Simulation summary

formula & case & theory & remark & energy required to desorb the volatile reaction product [eV] \\
\hline
amorphous SiO$_{2}$ surface bearing 4.1 OH per square nanometer & etch step (*O)SiF3 + HBr(g) → *OH + SiBrF3(g) (HBr breaking the last Si-O back bond; once the site has reacted with 2 HF), Si center with bond distances of 1.56, 1.57 and 1.57 Å to F and 1.60 Å to O before reaction, 1.60 Å bond cleaved, 1.45 nm² simulation cell & r²SCAN+rVV10 & not checked against measurements; a better way to the gas may need less; one patch of a glass that a learned potential made; one site of one small amorphous model; the surface is metastable, as it has a lower form & 0.43 \\